Calculations on Cs₃Sc₂I₉ [P6₃/mmc, No. 194] with r2SCAN+rVV10 yield a magnetization M of 0.00 μB/atom. Calculations on IrPdCu6 [Fm-3m] with DFT-r2SCAN yield a magnetization M of 0.00 μB/atom. With HSE06+D3, we obtain for FrSbO3 [P-31c] a magnetization M of 0.00 μB/atom. Calculations on WMoO₆ [R3, No. 146] with r2SCAN+U yield a magnetization M of 0.00 μB/atom. With DFT-r2SCAN, we obtain for Ru2GaGe [P4/mmm] a magnetization M of 0.00 μB/atom. Calculations on MgRhSn [Pnma, No. 62] with DFT-PBEsol yield a magnetization M of 0.00 μB/atom. With DFT-r2SCAN, we obtain for SrMgH₄ [Cmc2₁, No. 36] a magnetization M of 0.00 μB/atom. With DFT-r2SCAN, we obtain for Hf₂Nb₃Ge₄ [Pnma, No. 62] a magnetization M of 0.00 μB/atom. With r2SCAN+rVV10, we obtain for Mg₃MoO₆ [R3, No. 146] a magnetization M of 0.00 μB/atom. Calculations on La₂Ir₃Al [R-3m, No. 166] with DFT-PBE yield a magnetization M of 0.00 μB/atom. Calculations on CsCu2ScBr6 [P-1] with r2SCAN+rVV10 yield a magnetization M of 0.00 μB/atom. Calculations on NaBa2CaH7 [P1] with DFT-r2SCAN yield a magnetization M of 0.00 μB/atom. Calculations on LaIrSn [P-62m, No. 189] with DFT-r2SCAN yield a magnetization M of 0.00 μB/atom. Calculations on Ca₃NF₃ [Pm-3m, No. 221] with r2SCAN+rVV10 yield a magnetization M of 0.00 μB/atom. With DFT-r2SCAN, we obtain for BaLa₂BeO₅ [I4/mcm, No. 140] a magnetization M of 0.00 μB/atom. With r2SCAN+rVV10, we obtain for CsBaF3 [Pnma] a magnetization M of 0.00 μB/atom. With DFT-PBEsol, we obtain for Y3CuAg2In3 [P-62m] a magnetization M of 0.00 μB/atom. Calculations on Na6CdS4 [P63mc] with DFT-PBEsol yield a magnetization M of 0.00 μB/atom. Calculations on Th₂Os₂I [P-6m2, No. 187] with DFT-PBE yield a magnetization M of 0.00 μB/atom. With r2SCAN+rVV10, we obtain for beta-AuSe [C2/m] a magnetization M of 0.00 μB/atom. Calculations on Zn2B3O6 [I-43m] with DFT-r2SCAN yield a magnetization M of 0.00 μB/atom. Calculations on BiTeI6 [R3] with rev-vdW-DF2 yield a magnetization M of 0.12 μB/atom. With DFT-r2SCAN, we obtain for Ti4Al2CN [P-3m1] a magnetization M of 0.00 μB/atom. With r2SCAN+rVV10, we obtain for Cs₂IBr [Fm-3m, No. 225] a magnetization M of 0.00 μB/atom. With DFT-r2SCAN, we obtain for Zr₂InGa₅ [I4/mmm, No. 139] a magnetization M of 0.00 μB/atom. Calculations on Mg3Pd [P63/mmc] with DFT-PBE yield a magnetization M of 0.00 μB/atom. Calculations on KPbOF [P4/nmm, No. 129] with r2SCAN+rVV10 yield a magnetization M of 0.00 μB/atom. With DFT-r2SCAN, we obtain for BaPt₂As₂ [P4/mmm, No. 123] (remark: the magnetic order is undecided) a magnetization M of 0.07 μB/atom. With r2SCAN+rVV10, we obtain for Sc₄O₄SeS [P-3m1, No. 164] a magnetization M of 0.00 μB/atom. With DFT (LDA), we obtain for TiNb₄Sb₄ [I4/m, No. 87] a magnetization M of 0.00 μB/atom. With DFT-r2SCAN, we obtain for Ag₃SbS₄ [Pmn2₁, No. 31] a magnetization M of 0.00 μB/atom. With DFT-r2SCAN, we obtain for β-SO₃ [P2₁/c, No. 14] a magnetization M of 0.00 μB/atom.